{"compound": "Y3BSe2", "space_group": "Fddd", "method": "r2SCAN", "energy of formation [eV per atom]": -1.56}
{"compound": "Y₄ZrRh₅", "space_group": "P4/mmm, tetragonal", "method": "r2SCAN", "energy of formation [eV per atom]": -0.87}
{"compound": "BaY₂MgO₅", "space_group": "Immm, orthorhombic", "method": "r2SCAN", "energy of formation [eV per atom]": -3.43}
{"compound": "Ni3Pd", "space_group": "P63/mmc", "method": "r2SCAN", "energy of formation [eV per atom]": 0.07}
{"compound": "Cd₂Zn₂SF₆", "space_group": "Fd3̄m, cubic", "method": "r2SCAN", "energy of formation [eV per atom]": -2.20}
{"compound": "Zr2PtAuAl2", "space_group": "P-6m2", "method": "r2SCAN", "energy of formation [eV per atom]": -0.84}
{"compound": "Ba₂PuZrO₆", "space_group": "Fm3̄m, cubic", "method": "r2SCAN+U", "energy of formation [eV per atom]": -3.51}
{"compound": "Ba₇In₄", "space_group": "P6̄m2, hexagonal", "method": "r2SCAN", "energy of formation [eV per atom]": -0.42}
{"compound": "Y3Pd2Sn4", "space_group": "C2/m", "method": "r2SCAN", "energy of formation [eV per atom]": -0.80}
{"compound": "RbPtUS₃", "space_group": "Cmcm, orthorhombic", "method": "r2SCAN", "energy of formation [eV per atom]": -1.39}
{"compound": "Nb₄CrSi₃", "space_group": "I4/mcm, tetragonal", "method": "r2SCAN", "energy of formation [eV per atom]": -0.64}
{"compound": "Y₃Co₁₃B₂", "space_group": "P6/mmm, hexagonal", "method": "r2SCAN", "energy of formation [eV per atom]": -0.16}
{"compound": "MgCd₂ZnO₄", "space_group": "Imma, orthorhombic", "method": "r2SCAN", "energy of formation [eV per atom]": -1.70}
{"compound": "Mg₂PdAgAu₄", "space_group": "P4/mmm, tetragonal", "method": "r2SCAN", "energy of formation [eV per atom]": -0.42}
{"compound": "BaAg₃Zn₂", "space_group": "Cmcm, orthorhombic", "method": "r2SCAN", "energy of formation [eV per atom]": -0.23}
{"compound": "C14H14N4O3", "space_group": "P-1", "method": "r2SCAN+rVV10", "energy of formation [eV per atom]": -0.06}